Crystal  Symmetry  Case  Method  Remark  Result
Ga2O5Zn2  R3m, #160  -  r2SCAN meta-GGA  -  lowest optical phonon at the zone centre (negative if imaginary) 64.33 cm⁻¹
CoPd3  P4/mmm, #123  -2% biaxial strain parallel to (001)  MEAM (force field)  -  lowest optical phonon at the zone centre (negative if imaginary) 98.47 cm⁻¹
Ge2NbSi2Ta  C2/m, #12  -  MACE-MPA-0 (machine-learned potential)  -  lowest optical phonon at the zone centre (negative if imaginary) 114.2 cm⁻¹
GaMoRh6  P4/mmm, #123  -  DFT (PBEsol)  -  lowest optical phonon at the zone centre (negative if imaginary) 114.1 cm⁻¹; resistivity from phonons at 300 K (in the basal plane) 13.92 μΩ cm; resistivity from phonons at 300 K (along c) 15.08 μΩ cm; electron-phonon coupling constant λ 0.329; electrons' mean free path at 300 K 6.911 nm
Y3Sc2Al2N7  R-3m  -  DFT (PBEsol)  -  lowest optical phonon at the zone centre (negative if imaginary) 74.78 cm⁻¹
MgIn2S4  P-42m  on the lattice of MgIn2Se4  DFT (PBEsol)  -  lowest optical phonon at the zone centre (negative if imaginary) 69.45 cm⁻¹
anatase-type ZrO2  I41/amd  at 4 GPa  DFT (PBEsol)  -  lowest optical phonon at the zone centre (negative if imaginary) 112.9 cm⁻¹
Al4LaW2  I4/mmm, #139  -  DFT (PBEsol)  -  lowest optical phonon at the zone centre (negative if imaginary) 102.0 cm⁻¹; resistivity from phonons at 300 K (in the basal plane) 26.57 μΩ cm; resistivity from phonons at 300 K (along c) 39.03 μΩ cm; electron-phonon coupling constant λ 0.400; electrons' mean free path at 300 K 5.629 nm
Hf2V3Pt  R-3m  +0.75% uniaxial strain along [0001]  r2SCAN meta-GGA  -  lowest optical phonon at the zone centre (negative if imaginary) 111.1 cm⁻¹
GaNb2P  R-3m, #166  -  PET-MAD-S 1.6 (machine-learned potential)  -  lowest optical phonon at the zone centre (negative if imaginary) 155.3 cm⁻¹
CdMgO2  R-3m, #166  +0.8% biaxial strain parallel to (0001)  DFT (PBEsol)  -  lowest optical phonon at the zone centre (negative if imaginary) 153.9 cm⁻¹; mean lattice thermal conductivity at 300 K 6.909 W/(m K); lattice thermal conductivity across the c axis at 300 K 7.197 W/(m K); lattice thermal conductivity along the c axis at 300 K 6.332 W/(m K); mean lattice thermal conductivity at 300 K with a single isotope of each element 7.061 W/(m K)
RhRuScZr  F-43m, #216  -  DFT (PBEsol)  -  lowest optical phonon at the zone centre (negative if imaginary) 169.0 cm⁻¹; electron-phonon coupling constant λ 0.173; electrons' mean free path at 300 K 20.54 nm
Nb3MoCN2  Immm  -  MACE-MPA-0 (machine-learned potential)  -  lowest optical phonon at the zone centre (negative if imaginary) 38.66 cm⁻¹
Bi2CuO6Ru  R3, #146  at a pressure of 4 GPa  DFT (PBEsol)  not the ground state  lowest optical phonon at the zone centre (negative if imaginary) 91.13 cm⁻¹
AgGa2La  R-3m, #166  -  r2SCAN meta-GGA  -  lowest optical phonon at the zone centre (negative if imaginary) 86.04 cm⁻¹
Lu2Al2GaN5  R-3m  -1.2% uniaxial strain along [1-100]  DFT (PBEsol)  -  lowest optical phonon at the zone centre (negative if imaginary) 58.42 cm⁻¹; mean electronic relative permittivity 8.027; long-wavelength refractive index (mean over directions) 2.833
Al6P3SbAs2  Cm  -  GFN1-xTB (tight binding)  -  lowest optical phonon at the zone centre (negative if imaginary) 15.34 cm⁻¹
Mg2AsP7  P1  +2% biaxial strain in the (001) plane  r2SCAN meta-GGA  -  lowest optical phonon at the zone centre (negative if imaginary) 94.85 cm⁻¹
CaSe3Sn2  Immm, #71  +0.75% shear, axes [001] and [010]  r2SCAN meta-GGA  doubtful: the cell may not be fully relaxed  lowest optical phonon at the zone centre (negative if imaginary) -35.69 cm⁻¹; mean electronic relative permittivity 15.80
MgPbSn2Te4  P2/m  -  r2SCAN meta-GGA  -  lowest optical phonon at the zone centre (negative if imaginary) 14.32 cm⁻¹
Cd3Mg2S3Te2  R3m, #160  under uniaxial strain of +1.6% in the [11-20] direction, other dimensions fixed  r2SCAN meta-GGA  -  lowest optical phonon at the zone centre (negative if imaginary) 25.99 cm⁻¹
MgPt4Y  F-43m, #216  -  DFT (PBEsol)  -  lowest optical phonon at the zone centre (negative if imaginary) 24.20 cm⁻¹
AlF6K2  P-3m1, #164  -  r2SCAN meta-GGA  -  lowest optical phonon at the zone centre (negative if imaginary) 40.99 cm⁻¹
AlAuS2  I4/mcm, #140  in the InAlS2 lattice  AM05  -  lowest optical phonon at the zone centre (negative if imaginary) -141.5 cm⁻¹